{"compound": "freestanding HfO2 membrane with (011) faces and 8 cation layers, derived from the polar oIII polymorph (Pca2_1)", "system": "polar axis [001], HF-covered surfaces (3 HF/37 Å² each)", "method": "one-shot HSE06 on r²SCAN+rVV10 orbitals and geometries", "remark": "not checked against measurements; includes the effect of the field from its faces' net charge", "surface excess energy per unit area relative to the parent crystal and gaseous HF at 0 K, averaged over both sides [J/m2]": -0.689, "E − E_ref (ref.: bulk monoclinic P21/c with isolated HF at 0 K) [meV per cation]": -127.7}
{"compound": "vacuum-separated ZrO2 (111) slab containing 2 cation layers and constructed from the monoclinic structure (space group P21/c)", "system": "pristine surfaces, 2D lattice optimized, areas of the initial as-cut cell", "method": "r²SCAN on r²SCAN+rVV10 geometries", "remark": "not checked against measurements; the film left that phase as it relaxed, and what it became depends on the search", "surface excess energy per unit area relative to the parent crystal, averaged over both sides [J/m2]": 0.901, "E_rel (reference: bulk monoclinic P21/c) [meV per cation]": 695.1, "magnitude of the vacuum-level offset between the two faces [eV]": 0.00}